First-principles data

1. CaZn3O4 (space group No. 8), substitutional nickel on the zinc site, under growth conditions most conducive to the defect, on the 2a site at (0.24, 0, 0.89): r2SCAN with HSE06 band edges (remark: further charges may be stable) formation energy with the Fermi level at midgap 0.60 eV
2. clinopyroxene ZnSiO3 (space group No. 15), silicon antisite on the zinc site, Wyckoff position 4e (0, 0.77, 0.25), at the chemical potential limit most favorable to the defect: r2SCAN with HSE06 band edges (remark: further charges may be stable) formation energy with the Fermi level at midgap 0.15 eV
3. CdSiAsP (space group No. 24), substitutional carbon on the arsenic site, in the growth limit that most favours this defect: r2SCAN with HSE06 band edges (remark: further charges may be stable) formation energy with the Fermi level at midgap 1.98 eV
4. BaSnSi3O9 (space group P-6c2), Al on Si's site, in the growth that favours it most: r2SCAN with HSE06 band edges (remark: further charges may be stable) formation energy with the Fermi level at midgap 0.77 eV
5. Cu6SnWS8 (space group F-43m), interstitial S, in the growth that favours it most: r2SCAN with HSE06 band edges (remark: further charges may be stable) formation energy with the Fermi level at midgap 1.92 eV
6. Ca5P8 (space group No. 12), substitutional nitrogen on the phosphorus site, Wyckoff 4i, x = 0.28, y = 0, z = 0.74, growth conditions giving the defect its lowest formation energy: r2SCAN with HSE06 band edges formation energy with the Fermi level at midgap 0.94 eV
7. Ca2Al2O5 (space group No. 69), oxygen self-interstitial, in the growth limit that most favours this defect: r2SCAN with HSE06 band edges (remark: further charges may be stable) formation energy with the Fermi level at midgap 1.44 eV
8. SrSnV2O8 (space group No. 15), tin antisite on the strontium site, in the growth limit that most favours this defect: r2SCAN with HSE06 band edges (remark: further charges may be stable) formation energy with the Fermi level at midgap 1.37 eV